Simulation summary

Calculations on rhombohedral ordered In0.4Sc0.6N in R3m with MACE-MPA-0 (machine-learned potential) yield a B0 of 123 GPa.
Calculations on monoclinic RbH2PO3S in Cm with PBEsol yield a B0 of 25 GPa.
With HSE06, we obtain for tetragonal Zr3Ni2Ga in P4/mmm a B0 of 130 GPa.
Calculations on Li2TeI3Br3 in Cm with rVV10 yield a B0 of 15 GPa.
With PBEsol, we obtain for rhombohedral MgZnSeTe in R3m a B0 of 48 GPa.
With PET-OMat-S (machine-learned potential), we obtain for trigonal In4P2AsSb in P3m1 a B0 of 47 GPa.
With SevenNet-0 (machine-learned potential), we obtain for Sc2Ag3 in I4/mmm a B0 of 82 GPa.
With SevenNet-0 (machine-learned potential), we obtain for rhombohedral ZnHfO3 in R-3 a B0 of 155 GPa.